compound  case  theory  remark  principal ⁵⁵Mn hyperfine value (smallest in size) [MHz]  principal ⁵⁵Mn hyperfine value (middle in size) [MHz]  principal ⁵⁵Mn hyperfine value (largest in size) [MHz]  core-polarization part of the isotropic ⁵⁵Mn hyperfine coupling [MHz]
Si  B–Mn complex (B_Si–Mn_i), charge 0, spin 2, about Cs symmetry, nucleus: Mn with 1 B at 2.25 Å and 9 Si at 2.41 to 2.81 Å, part of the defect and with the most spin  HSE06  transition-metal guests' couplings missed their lab check; the orbital term is left out, and may be large  -87.0  -106  -130  -228